Computed values

Calculations on acetic acid adsorbed on bare α-Al2O3(0001) (coverage 0.73 per nm², reacted: split into C2H3O2 (on Al) and H (on O), 1 O-H bond opened) with rev-vdW-DF2//r²SCAN+rVV10 (remark: other products may be lower) yield a reactive adsorption energy relative to the gas-phase molecule (negative = exothermic) of -2.24 eV.
With r²SCAN ΔSCF on r²SCAN+rVV10 geometries, we obtain for an O atom (bonded to Ru) of intact adsorbed RuO4 on Mo(110) with half a monolayer of O adsorbed at three-fold hollows in a (2×1) pattern (coverage 0.89 per nm²) (remark: its lab check passed, but had no case like this; partly dissociated, with a bond stretched by over 18%; at best metastable, as a reacted form is lower; a bond of the surface opens) a binding energy of the O 1s photoemission line (zero at the Fermi level, calibrated using one measured line) of 530.40 eV.
Calculations on aqueous Si(SiH3)(OH)2-H (before any attack on the bond shown by the dash) with B3LYP-D4/C-PCM yield an interatomic distance r(Si-H) for the bond to the departing group of 1.486 Å.
Calculations on one Si atom on unsupported defective graphene (single C vacancy) (at the transition state for passing through) with r²SCAN+rVV10 yield a d⊥ from the sheet midplane of 0.01 Å, a Bader charge on Si of 2.70 e, a magnetic moment in the PAW sphere of Si of 0.00 μB, a shortest guest–sheet Si–C distance of 1.66 Å, a largest shift in position of a sheet atom of 0.44 Å and a ΔE_def of the membrane of 1.53 eV.
Calculations on one Na atom on free-standing monolayer 1H-MoSe2 with one Se vacancy in the upper face (where it lands from above) with r²SCAN+rVV10 yield a Bader charge of Na of 0.87 e, a μ_Na (Hirshfeld) of 0.01 μ_B, a total spin moment M_tot of 1 μ_B and a minimum Na–Mo distance of 3.30 Å.
Calculations on the reaction Ru(EtCp)(dmpd)* → Ru(cyclo[C(CHCH3)CHCHCHCH])(dmpd)* + H* on Ru(0001) precovered with 5.0 H per nm² (1.59 nm² cell, dmpd: 2,4-dimethylpentadienyl) with r²SCAN+rVV10//rev-vdW-DF2 (remark: the same calculation in rev-vdW-DF2 missed its lab check on clean surfaces' barriers; the search may have missed a lower arrangement of the layer) yield an intrinsic activation energy of the surface step, from the adsorbed reactant of 0.26 eV and a TS energy shift, covered minus clean surface, gas-referenced of 0.07 eV.
With HSE06 on r²SCAN+rVV10 geometries, we obtain for Si-for-Zn substitution at the (21-30) 180° domain wall of wurtzite-structure ZnO (an IDB* with a kink every 2½ cells, whose step moves those kinks, charge +2, one defect per 89 Å² of wall) (remark: not checked against measurements) an Eb of the pristine domain wall (same wall area) of 0.486 eV.
Calculations on an O atom (bonded to C, and to Si of the surface; O-C 1.27 Å, O-surface Si 1.78 Å) of intact adsorbed W(CO)6 on clean NiSi(010) (Pnma setting, b the shortest axis) (coverage 0.89 per nm²) with RPBE ΔSCF on r²SCAN+rVV10 geometries (remark: its lab check passed, but had no case like this; the thin slab distorts; the surface is metastable, as it has a lower form; a bond of the surface opens) yield a binding energy of the O 1s photoemission line (zero at the Fermi level, calibrated using one measured line) of 532.34 eV.